Computed values

Crystal  Space group  Case  Functional  Remark  Result
Mg5RhZn  P4/mmm  -  HSE12s  -  calculated energy band gap 0.0 eV
CaSnO3  R-3, #148  (0001) in-plane biaxial strain of -4.5%, no out-of-plane cell relaxation  TPSSh  -  calculated Eg (direct) 5.274 eV
C6H18Cl4P2Si  P21/c, #14  at 2 GPa  PBEsol+D3  doubtful  average electron effective mass 1.89 m0
Pb3Ge2Sn  I-4m2  -2.25% biaxial strain in the (001) plane  DFT-HSE06  -  calculated energy band gap 0.0 eV
MnCu2B4  Immm, #71  -  r²SCAN+rVV10  -  net magnetization 0.4 μB per atom
In4Ga2N3As3  P3m1, #156  +0.75% (0001) biaxial strain  DFT-r2SCAN  -  strain along the (0001) plane normal -0.463 %
MoRuIrO6  P-3m1, #164  P-3m1 chemical order, 33% hetero-pairs  DFT (LDA)  not the ground state; doubtful: it includes the strain energy of another functional's geometry  E − E(P3m1 ordering) 2.820 meV/atom
Ti2SnPtS8  P2/m, #10  -  rev-vdW-DF2  -  density of states within about 0.4 eV of the Fermi energy 0.248 states/eV per atom